Computed values

- Sc4Ni2ZnGa (R-3m): DFT-r2SCAN lattice constant a 4.587 Å, lattice constant c 22.50 Å, density 5.253 g/cm³, mean distance to the nearest neighbour 2.801 Å, shortest distance between two atoms 2.795 Å
- Pt2Ag3 (P2/m, #10): DFT-r2SCAN lattice constant a 6.969 Å, lattice constant b 2.803 Å, lattice constant c 8.684 Å
- AgIn3As2S2 (P-4m2, #115), P atom occupying an As lattice site, 1 in 8: DFT-r2SCAN lattice constant a 4.213 Å, lattice constant c 11.89 Å, mean distance from the doped site to its 4 nearest neighbours 2.557 Å, change in volume per atom -0.622 %
- Ti3Nb2Ru6Al (Pmm2, #25), Ta atom occupying a Ti lattice site (next to 8 Ru), 1 in 6: DFT-r2SCAN lattice constant a 3.100 Å, lattice constant b 6.176 Å, lattice constant c 9.273 Å, mean distance from the doped site to its 8 nearest neighbours 2.683 Å, change in volume per atom 0.726 %
- Y2Pt4ZnGa3 (C222, #21), In atom occupying a Ga lattice site (8-fold site), 1 in 9: DFT-PBEsol lattice constant a 5.685 Å, lattice constant b 5.688 Å, lattice constant c 11.23 Å, mean distance from the doped site to its 8 nearest neighbours 2.781 Å, change in volume per atom 1.077 %
- Pb2Ti3O8 (C2/m, #12): DFT-HSE06 lattice constant a 12.79 Å, lattice constant b 5.976 Å, lattice constant c 5.130 Å, density 6.176 g/cm³, mean distance to the nearest neighbour 1.987 Å, β of the conventional cell 109.8 °
- C40 CrSi2 (P6222), Be substituting for Si, 1 in 18: DFT-r2SCAN lattice constant a 4.374 Å, lattice constant c 6.247 Å, mean distance from the doped site to its 10 nearest neighbours 2.454 Å, change in volume per atom -0.717 %
- famatinite (Cu3SbS4), Bi atom occupying a S lattice site, 1 in 16: DFT-r2SCAN lattice constant a 5.407 Å, lattice constant c 10.90 Å, mean distance from the doped site to its 4 nearest neighbours 2.695 Å, change in volume per atom 2.802 %
- GeSiCSn (Cm, #8), Al atom occupying a Ge lattice site (site 1 of 3), 1 in 6: DFT-r2SCAN lattice constant a 18.80 Å, lattice constant b 3.708 Å, lattice constant c 6.546 Å, mean distance from the doped site to its 4 nearest neighbours 2.464 Å, change in volume per atom 0.460 %
- ZrTaNb4N6 (P3m1), W substituting for Nb (site 4 of 4), 1 in 16: DFT-r2SCAN lattice constant a 2.987 Å, lattice constant c 16.79 Å, mean distance from the doped site to its 6 nearest neighbours 2.168 Å, change in volume per atom -0.274 %
- chalcopyrite CuInSe2, Bi atom occupying an In lattice site, 1 in 8: DFT-r2SCAN lattice constant a 5.838 Å, lattice constant c 11.72 Å, mean distance from the doped site to its 4 nearest neighbours 2.819 Å, change in volume per atom 1.643 %
- B2 WMo (Pm-3m), V substituting for W, 1 in 16: DFT-r2SCAN lattice constant a 3.154 Å, mean distance from the doped site to its 8 nearest neighbours 2.719 Å, change in volume per atom -0.461 %
- ErCu2Si2 (I4/mmm, #139): DFT-PBEsol lattice constant a 3.922 Å, lattice constant c 9.863 Å, density 7.672 g/cm³, mean distance to the nearest neighbour 2.474 Å, shortest distance between two atoms 2.326 Å [observed: a = 3.937, c = 9.981 Å (ThCr2Si2 type, powder, 300 K, X-ray diffraction)]
- ordered Sn0.5Ge0.5Se0.5Te0.5 (Cc, #9): DFT-PBEsol lattice constant a 8.621 Å, lattice constant b 8.416 Å, lattice constant c 7.304 Å
- ordered Sn0.5Ge0.5SSe (P21/m, #11): r²SCAN+rVV10 lattice constant a 6.292 Å, lattice constant b 3.631 Å, lattice constant c 12.10 Å, density 4.965 g/cm³, mean distance to the nearest neighbour 2.508 Å, β of the conventional cell 90.37 °
- Ca2IrCuN (P4/mmm, #123), Sn atom occupying an Ir lattice site, 1 in 6: DFT-r2SCAN lattice constant a 4.956 Å, lattice constant c 3.877 Å, mean distance from the doped site to its 2 nearest neighbours 2.239 Å, change in volume per atom 2.372 %